Relaxed structures from a DFT study of the reaction Nb(CH3)3Cl2* + H* → Nb(CH3)2Cl2* + CH4* on Si-terminated NbSi2(10-12) precovered with 9.8 H per nm²

They can include metastable forms and reference structures, such as a clean host or a free molecule. Learned potentials proposed many of the starting structures, and made any amorphous part.

A slab (H15Nb27Si60), relaxed in rev-vdW-DF2 with the first 45 atoms held:
102
Lattice="14.3393 0 0 -4.658 10.7008 0 0 0 25" pbc="T T F"
Si 10.837 1.617 6
Si 6.56 2.243 6.037
Si -0.275 5.184 6
Si 9.787 5.81 6.037
Si 2.952 8.751 6
Si -1.325 9.377 6.037
Si 13.782 0.504 6.487
Si 2.67 4.071 6.487
Si 5.897 7.638 6.487
Nb 8.364 0.541 6.881
Si 4.105 1.081 6.863
Nb 11.592 4.108 6.881
Si 7.332 4.648 6.863
Nb 0.479 7.674 6.881
Si 10.559 8.215 6.863
Nb 0.284 2.986 7.313
Nb 3.511 6.553 7.313
Nb 6.738 10.12 7.313
Nb 1.702 0.082 7.744
Nb 4.929 3.648 7.744
Nb 8.156 7.215 7.744
Si 9.119 3.031 7.763
Si -1.993 6.598 7.763
Si 1.234 10.165 7.763
Si 12.238 1.901 8.138
Si 1.126 5.468 8.138
Si 4.353 9.035 8.138
Si 6.803 2.023 8.588
Si 2.526 2.649 8.626
Si 10.03 5.59 8.588
Si 5.753 6.216 8.626
Si -1.082 9.157 8.588
Si 8.981 9.783 8.626
Si 9.748 0.911 9.076
Si -1.364 4.478 9.076
Si 1.863 8.045 9.076
Nb 4.331 0.947 9.47
Si 0.071 1.487 9.451
Nb 7.558 4.514 9.47
Si 3.298 5.054 9.451
Nb 10.785 8.081 9.47
Si 6.525 8.621 9.451
Nb 10.589 3.393 9.901
Nb -0.523 6.96 9.901
Nb 2.704 10.526 9.901
Nb 11.998 0.489 10.318
Si 5.093 3.446 10.306
Nb 0.895 4.056 10.338
Si 8.308 6.996 10.338
Nb 4.116 7.619 10.301
Si -2.807 10.569 10.317
Si 8.202 2.293 10.684
Si 11.439 5.84 10.695
Si 0.35 9.42 10.696
Si 9.225 9.596 11.148
Si 2.726 2.404 11.182
Si 12.844 3.058 11.223
Si 6.012 6.032 11.177
Si 1.73 6.616 11.188
Si 4.94 10.193 11.186
Si 8.942 4.927 11.702
Si -2.152 8.395 11.658
Si 5.649 1.368 11.769
Nb 3.588 4.921 12.017
Nb 0.259 1.347 12.104
Si 10.345 1.919 12.072
Nb 6.754 8.515 12.066
Si 2.559 9.016 12.117
Si -0.679 5.401 12.2
Nb 3.33 0.181 12.447
Nb 6.567 3.805 12.391
Nb 9.753 7.427 12.498
Nb 11.163 4.397 12.818
Si 12.046 0.315 12.922
Nb 7.954 0.868 12.851
Si 1.25 4.061 12.915
Si 4.326 7.442 12.896
Nb 0.117 7.963 12.86
H 8.343 8.633 13.142
Si 7.415 6.148 13.233
Si -3.568 9.846 13.153
Si 4.115 2.644 13.324
H 5.065 4.715 13.28
Si -2.218 6.69 13.528
Si 1.003 10.304 13.511
H 0.847 2.656 13.584
Si 8.9 3.284 13.608
H 0.254 0.392 13.814
H 3.073 1.402 13.839
Si 12.56 2.434 13.842
Si 2.05 6.246 13.818
Si 5.036 9.705 13.771
H -2.174 10.106 14.034
H 10.232 8.699 14.125
H 9.188 0.569 14.234
H 1.209 7.606 14.347
H -1.16 7.538 14.417
H 6.675 0.434 14.451
H 4.498 2.792 14.777
H 13.194 2.262 15.209
H 5.275 9.421 15.23
H 2.347 5.932 15.259
